Simulation summary

MS1 predicts that monoclinic Co3Ag4Cu (space group P2/m, monoclinic) (remark: doubtful: it includes the strain energy of another functional's geometry) has a formation enthalpy of 0.2 eV atom⁻¹.